Crystal; Theory; Remark; Result
rhombohedral NdAlO3 (11-20)/orthorhombic Rh2O3 (001) interface, coincidence cell 4; r2SCAN+rVV10; -; "ideal work of separation 2.25 J/m^2; minimum atom–atom distance between film and substrate 1.82 Å; interfacial dipole -0.661 eV"
hexagonal BeO (10-10)/hexagonal PrBr3 (10-10) interface; r2SCAN+rVV10; -; "ideal work of separation 0.339 J/m^2; minimum atom–atom distance between film and substrate 2.41 Å; interfacial dipole 0.286 eV"
cubic TiN (100)/monoclinic Co2Al9 (001) interface; r2SCAN+rVV10; -; "ideal work of separation 2.33 J/m^2; minimum atom–atom distance between film and substrate 1.87 Å; Φ(TiN) − Φ(Co2Al9) -1.52 eV"
P-3m1 CaMg2N2(0001) on I4/mmm Ca4As2O(001); r2SCAN+rVV10; -; "ideal work of separation 0.852 J/m^2; minimum atom–atom distance between film and substrate 2.42 Å; interfacial dipole -0.495 eV"
trigonal SnS2 (0001)/trigonal HfS2 (0001) interface, coincidence cell 2; r2SCAN+rVV10; -; "ideal work of separation 0.238 J/m^2; minimum atom–atom distance between film and substrate 3.40 Å; interfacial dipole -0.0472 eV"
hexagonal LaBr3 (11-20)/cubic BaS (100) interface; r2SCAN+rVV10; -; "ideal work of separation 0.194 J/m^2; minimum atom–atom distance between film and substrate 3.43 Å; interfacial dipole 0.131 eV"
R-3c GaF3(01-12) on R-3c Ga2O3(01-12); r2SCAN+rVV10; -; "ideal work of separation 1.40 J/m^2; minimum atom–atom distance between film and substrate 1.83 Å; interfacial dipole 2.95 eV"
cubic NaCl (100)/orthorhombic In4Se3 (100) interface; r2SCAN+rVV10; -; "ideal work of separation 0.374 J/m^2; minimum atom–atom distance between film and substrate 2.80 Å; interfacial dipole -1.56 eV"
orthorhombic Li3PO4 (110)/orthorhombic ZnSiN2 (120) interface, coincidence cell 3; r2SCAN+rVV10; -; "ideal work of separation 1.26 J/m^2; minimum atom–atom distance between film and substrate 1.82 Å; interfacial dipole -2.75 eV"
cubic Pt (110)/cubic GaN (110) interface; r2SCAN+rVV10; this method failed a lab check: work of separation; ideal work of separation 2.42 J/m^2
cubic Au (111)/4H SiC (11-20) interface, coincidence cell 2; r2SCAN+rVV10; this method failed a lab check: work of separation; ideal work of separation 2.14 J/m^2
Fm-3m ZrN(100) on Cmcm YGe(010); r2SCAN+rVV10; -; "ideal work of separation 1.68 J/m^2; minimum atom–atom distance between film and substrate 2.54 Å; Φ(ZrN) − Φ(YGe) -2.30 eV"